{"compound": "iridarsenite (IrAs2)", "space_group": "P21/c", "method": "HSE06", "theoretical minimum direct band gap [eV]": 1.58}
{"compound": "YSn3Sb4", "space_group": "Pm-3m", "method": "PBEsol", "V/N [Å^3/atom]": 29}